## In-Ga-Zn oxide (amorphous, 1:4:1 metal atomic ratio), Ga atom (bonded to 4 O; 3.98 Å from the defect) at interstitial H (charge -1; as H on metal; nearest metals Zn at 1.6 Å, Ga at 1.8 Å, Ga at 2.4 Å, Ga at 2.8 Å and Ga at 2.9 Å)
HSE06 on r2SCAN geometries results
remark: such values missed their lab check; a learned potential made the glass; usually not the lowest form at this charge; includes a lasting rearrangement of the glass
⁷¹Ga QCC (C_Q): -7.1 MHz

## amorphous gallium zinc oxide with an atomic Ga:Zn ratio of 5:1, Ga atom (with a share of the trapped electrons; neighbours O at 1.87, 1.91 and 1.97 Å; nearest metal Ga at 2.40 Å; 1.56 Å from the defect) at an O vacancy holding one H (charge -1; as H on metal; the missing O was bonded to 3 Ga; nearest metals Ga at 1.6 Å, Ga at 1.7 Å, Ga at 2.1 Å, Ga at 3.2 Å and Ga at 3.6 Å)
HSE06 on r2SCAN geometries results
remark: such values missed their lab check; a learned potential made the glass; metals trap two of the electrons
⁷¹Ga QCC (C_Q): -33.0 MHz
quadrupole asymmetry parameter η: 0.71

## amorphous Ga₂O₃, Ga atom (with a share of the trapped electrons; neighbours O at 1.91, 1.91 and 1.92 Å; nearest metal Ga at 2.53 Å; 1.49 Å from the defect) at an O vacancy with one H 3.0 Å away (charge -1; as H on metal; the missing O was bonded to 3 Ga; the metals nearest to the vacant site are Ga at 1.5 Å, Ga at 1.8 Å, Ga at 2.3 Å, Ga at 3.2 Å and Ga at 3.5 Å)
DFT-r2SCAN results
remark: such values missed their lab check; a learned potential made the glass; metals trap two of the electrons
⁷¹Ga QCC (C_Q): -24.2 MHz
quadrupole asymmetry parameter η: 0.20

## amorphous Ga-Zn oxide (Ga:Zn = 1:1), Ga atom (bonded to 4 O; to 5 O without the defect; 2.91 Å from the defect) at interstitial H (charge -1; as a hydroxyl; nearest metals Zn at 2.4 Å, Zn at 2.5 Å, Ga at 2.6 Å, Zn at 2.7 Å and Ga at 2.9 Å)
DFT-r2SCAN results
remark: such values missed their lab check; a learned potential made the glass; metals trap two of the electrons; the sign means little, as η is near 1
⁷¹Ga QCC (C_Q): 14.3 MHz
quadrupole asymmetry parameter η: 0.94

## amorphous In-Ga oxide (In:Ga = 1:5), Ga atom (bonded to 4 O; 3.72 Å from the defect) at interstitial H (charge +1; as a hydroxyl; nearest metals Ga at 2.4 Å, Ga at 2.6 Å, Ga at 2.7 Å, In at 2.8 Å and In at 2.9 Å)
HSE06 on r2SCAN geometries results
remark: such values missed their lab check; a learned potential made the glass
⁷¹Ga QCC (C_Q): 33.7 MHz

## amorphous gallium zinc oxide with an atomic Ga:Zn ratio of 2:1, Ga atom (bonded to 4 O; 3.52 Å from the defect) at an O vacancy (charge 0; the missing O was bonded to 2 Ga and 1 Zn; nearest metals Ga at 1.4 Å, Ga at 1.7 Å, Zn at 2.1 Å, Ga at 3.5 Å and Ga at 3.8 Å)
HSE06 on r2SCAN geometries results
remark: such values missed their lab check; a learned potential made the glass
⁷¹Ga QCC (C_Q): 16.2 MHz